When non-crystalline Si0.84Sr0.16OxNy (N/(N+O) = 0.57) is calculated with r2SCAN+rVV10 (remark: a learned potential made the glass), the density is 3.162 g/cm³, the Young's modulus is 140.815 GPa, the mean coordination of the cations is 4.468, the mean bond length is 1.953 Å and the formation energy is -1.896 eV/atom. We ran r2SCAN+rVV10 on non-crystalline Hf0.7Al0.25Si0.05OxNy (N/(N+O) = 0.5) (remark: a learned potential made the glass) and found that its density is 8.28 g/cm³. We ran r2SCAN+rVV10 on non-crystalline Hf0.63Al0.37O1.815 (remark: a learned potential made the glass) and found that its density is 7.641 g/cm³, its Young's modulus is 154.238 GPa, its mean coordination of the cations is 5.693, its mean bond length is 2.018 Å and its formation energy is -3.556 eV/atom. We ran r2SCAN+rVV10 on non-crystalline Ta0.61Ti0.28Hf0.11O2.305 (remark: a learned potential made the glass) and found that its density is 6.87 g/cm³. When amorphous Sn55Zn21Mg17In7 oxide is calculated with r2SCAN+rVV10 (remark: a learned potential made the glass), the density is 5.978 g/cm³, the Young's modulus is 121.128 GPa, the mean coordination of the cations is 5.343, the mean bond length is 2.053 Å and the formation energy is -1.892 eV/atom. We ran DFT-r2SCAN on a-Cu67Si5Ta28 (remark: a learned potential made the glass) and found that its density is 11.513 g/cm³, its mean coordination is 12.157, its mean bond length is 2.669 Å and its formation energy is 0.099 eV/atom. We ran r2SCAN+rVV10 on amorphous Si90Sr10 oxide (remark: a learned potential made the glass) and found that its density is 2.450 g/cm³, its Young's modulus is 64.396 GPa, its mean coordination of the cations is 4.159, its mean bond length is 1.753 Å and its formation energy is -2.999 eV/atom. When non-crystalline Ta0.78Nb0.12Hf0.1O2.45 is calculated with r2SCAN+rVV10 (remark: a learned potential made the glass), the density is 7.16 g/cm³. When amorphous Ge36Sb12Se27Te25 is calculated with a learned potential, the density is 5.162 g/cm³, the number density is 33.082 atoms/nm³ and the mean coordination is 2.992. When non-crystalline Al0.55B0.45OxNy (N/(N+O) = 0.21) is calculated with r2SCAN+rVV10 (remark: a learned potential made the glass), the density is 2.708 g/cm³, the Young's modulus is 123.756 GPa, the mean coordination of the cations is 3.853, the mean bond length is 1.679 Å and the formation energy is -2.479 eV/atom. We ran r2SCAN+rVV10 on non-crystalline As17S12Se58Te13 (remark: a learned potential made the glass) and found that its density is 4.35 g/cm³. We ran r2SCAN+rVV10 on non-crystalline Al0.49Si0.33B0.18OxNy (N/(N+O) = 0.39) (remark: a learned potential made the glass) and found that its density is 2.837 g/cm³, its Young's modulus is 156.978 GPa, its mean coordination of the cations is 4.004, its mean bond length is 1.735 Å and its formation energy is -2.216 eV/atom.